- Zr2Ti2VN5 [R-3m], Hf substituting for Zr, 1 in 8: DFT-r2SCAN unit cell dimension a 3.083 angstrom, cell length c 37.65 angstrom, average bond length at the dopant site (6 nearest neighbors) 2.221 angstrom
- Rh$_3$Pd [P4/mmm, #123], substitutional Ru on the Rh site (Ru$_{Rh}$) (next to 12 Rh), site fraction 1/24: DFT-r2SCAN unit cell dimension a 2.702 angstrom, cell length c 7.674 angstrom, average bond length at the dopant site (12 nearest neighbors) 2.661 angstrom, volume change per atom -0.059 %
- ordered In$_{0.5}$Al$_{0.5}$Se [I4/mcm, #140], substitutional P on the Se site (P$_{Se}$), site fraction 1/16: DFT-r2SCAN unit cell dimension a 8.167 angstrom, cell length c 6.056 angstrom, average bond length at the dopant site (2 nearest neighbors) 2.330 angstrom, volume change per atom -1.908 %
- HfPt$_2$Se$_3$Te$_3$ [Cm, #8], substitutional P on the Te site (P$_{Te}$) (site 3 of 3), site fraction 1/12: r2SCAN+D3(BJ) unit cell dimension a 19.30 angstrom, cell parameter along the b axis 3.834 angstrom, cell length c 6.047 angstrom, average bond length at the dopant site (3 nearest neighbors) 2.395 angstrom, volume change per atom -2.075 %
- trirutile nickel tantalate, substitutional Na on the Ta site (Na$_{Ta}$), site fraction 1/8: DFT-r2SCAN unit cell dimension a 4.679 angstrom, cell length c 9.067 angstrom, average bond length at the dopant site (6 nearest neighbors) 2.207 angstrom, volume change per atom -2.263 %
- scheelite hafnium germanate, substitutional Pd on the Hf site (Pd$_{Hf}$), site fraction 1/8: DFT-r2SCAN unit cell dimension a 4.844 angstrom, cell length c 10.58 angstrom, average bond length at the dopant site (8 nearest neighbors) 2.256 angstrom, volume change per atom 0.147 %
- InBi [P4/nmm], Mg substituting for In, 1 in 16: DFT-PBEsol unit cell dimension a 4.862 angstrom, cell length c 4.935 angstrom, average bond length at the dopant site (12 nearest neighbors) 3.438 angstrom, volume change per atom -0.339 %
- cesium lead triiodide [Cmcm, #63]: DFT-HSE06 unit cell dimension a 4.797 angstrom, cell parameter along the b axis 16.13 angstrom, cell length c 12.34 angstrom, mass density 5.013 g/cm^3, mean nearest-neighbour distance 3.373 angstrom, closest atom–atom distance 3.226 angstrom
- CaNi2SiAs [I4mm]: DFT-r2SCAN unit cell dimension a 3.994 angstrom, cell length c 9.765 angstrom
- Ta2WMoSe8 [P-6m2], Cl substituting for Se (site 2 of 4), 1 in 32: r2SCAN+D3(BJ) unit cell dimension a 3.372 angstrom, cell length c 25.71 angstrom, average bond length at the dopant site (3 nearest neighbors) 2.499 angstrom, volume change per atom -1.021 %
- SrMgNiGa [R3m, #160]: DFT-r2SCAN unit cell dimension a 4.277 angstrom, cell length c 17.67 angstrom
- Sc$_2$ZrNiCu$_2$Al$_3$ [Amm2, #38]: DFT-r2SCAN unit cell dimension a 3.741 angstrom, cell parameter along the b axis 11.70 angstrom, cell length c 6.699 angstrom